Computed values

A substitutional Ca impurity at the Sc site in Al₇N₈Sc in #8 (ordered alloy) was studied in DD-RSH-CAM, where its nearest-neighbour distance dNN of Ca (neighbour: N), charge +2 equals 2.20 Å, its Ca displacement from the ideal lattice site, charge state +2 equals 0.11 Å, its nearest-neighbour distance dNN of Ca (neighbour: N), charge +1 equals 2.15 Å, its Ca displacement from the ideal lattice site, charge state +1 equals 0.12 Å, its nearest-neighbour distance dNN of Ca (neighbour: N), charge 0 equals 2.16 Å and its Ca displacement from the ideal lattice site, charge state 0 equals 0.11 Å.

Within r2SCAN meta-GGA, a substitutional Ca impurity at the Ta site in anosovite-type N₅Ta₃ (4c Wyckoff site, 6 N neighbors, mean distance 2.08 Å) (remark: this charge state isn't settled) is found to have a nearest-neighbour distance dNN of Ca (neighbour: N), charge +1 of 2.32 Å, a Ca displacement from the ideal lattice site, charge state +1 of 0.31 Å, a nearest-neighbour distance dNN of Ca (neighbour: N), charge 0 of 2.30 Å and a Ca displacement from the ideal lattice site, charge state 0 of 0.27 Å.